Calculated properties

- monoclinic Nb₅Au (space group C2/m): HSE06 hybrid DFT computed E_g 0.0 eV
- orthorhombic AgSbTe₂ (silver antimony telluride) (space group Cmmm): GGA-PBEsol bulk elastic modulus 62 GPa [experiment: AgSbTe2 (Fm-3m): bulk modulus = 45 GPa]
- orthorhombic B₄BiAsSb₂ (space group Amm2): vdW-DF2 E_f 0.5 eV per atom
- monoclinic TlCu₃Se₂ (space group C2/m), under biaxial strain of +3% in the (001) plane, other dimensions fixed: r2SCAN meta-GGA energy difference ΔE with respect to the unstrained lattice 10.59 meV/atom, average in-plane stress (σ_xx + σ_yy)/2 (tensile > 0) 2.597 GPa